First-principles data

At the r2SCAN level, Pd₃CuSn₂ [Immm, no. 71] shows a volume of 17.1 Å³/atom.
According to PET-OMat-S (machine-learned potential), Mg2SnO4 [Pbam] has a volume of 11.5 Å³/atom.